Calculated properties

With r2SCAN+rVV10//rev-vdW-DF2, we obtain for the dissociation of adsorbed SiH₂F into adsorbed SiH₂ and F on Ru(0001) (remark: not checked against measurements) a ΔrE for separately adsorbed species of 1.11 eV.
With HSE06-D3(BJ)//r2SCAN+rVV10, we obtain for the reaction O-H* + IiPr → O* and (IiPr·H)* (IiPr = 1,3-diisopropylimidazol-2-ylidene) on methylated amorphous SiO2 (a model of SiOCH), with 2.8 Si-CH3 and 1.4 OH per nm² (1.45 nm² cell) (remark: not checked against measurements; one patch of a glass that a learned potential made; the slab may have a lower form) an energy of the adsorbed products relative to the separated reactants of -1.64 eV.